L12 Pt3Sn (Pm-3m, no. 221), +2% biaxial strain in the (001) plane, other dimensions held by LDA -> density of states N(E) averaged over approximately EF ± 0.2 eV 0.298 states/eV per atom, mean magnitude of the group velocity on the Fermi surface 3.025 10⁵ m/s